Computed values

formula & system & method & remark & 1-sigma scatter of the Ga 2p core-electron binding energy shift (ΔCEBE) across 9 sites where the atom concerned is gallium [eV] \\
\hline
amorphous InGaZnO4 (cooled at 3 K/ps) & nearest metal to an H on metal at an O vacancy holding one H (charge +1) & LAK ΔSCF on r²SCAN geometries & not checked against measurements; a learned potential made the glass; most sites include a lasting rearrangement of the glass & 0.23 \\